First-principles data

Q: What does r2SCAN give for Al₃GaN₄ (Pmn2₁)?
A: The elastic tensor component C11 is 396 GPa, the elastic tensor component C12 is 137 GPa, the elastic tensor component C13 is 102 GPa, the elastic tensor component C22 is 396 GPa, the elastic tensor component C23 is 102 GPa and the elastic tensor component C33 is 399 GPa.

Q: What does r2SCAN give for Cu2MgGeSe4 (I-42m)?
A: The elastic tensor component C11 is 85.4 GPa, the elastic tensor component C12 is 55.6 GPa, the elastic tensor component C13 is 52.3 GPa, the elastic tensor component C33 is 80.4 GPa, the elastic tensor component C44 is 34.6 GPa and the elastic tensor component C66 is 35.7 GPa.

Q: What does r2SCAN give for Bi2MgSnO6 (R3)?
A: The elastic tensor component C15 is -3.3 GPa.

Task: estimate the r²SCAN+rVV10 and r²SCAN result for Ga₂Cu₂Te₃S (C2).
Answer: elastic tensor component C46 -0.3 GPa